## HfO2 in Pca21, orthorhombic, Zr substituting for Hf (Zr_Hf), charge -1, spin 1/2, about C1 symmetry
DFT-HSE06 results
remark: the electron may be partly the host's own
combined contribution of all hafnium atoms to the net spin magnetisation: 0.21 electrons
combined contribution of all oxygen atoms to the net spin magnetisation: 0.31 electrons
combined contribution of all zirconium atoms to the net spin magnetisation: 0.48 electrons

## ordered Hf0.5Zr0.5O2 in Pc, monoclinic, Y substituting for Hf complexed with a vacant O site (Y_Hf–Va_O), polar orthorhombic phase, Hf and Zr in alternate (001) planes, charge 0, spin 1/2, on the O site with 2 Hf and 1 Zr at a mean 2.11 Å, about C1 symmetry
DFT-HSE06 results
combined contribution of all hafnium atoms to the net spin magnetisation: 0.15 electrons
combined contribution of all oxygen atoms to the net spin magnetisation: 0.34 electrons
combined contribution of all yttrium atoms to the net spin magnetisation: 0.19 electrons
combined contribution of all zirconium atoms to the net spin magnetisation: 0.31 electrons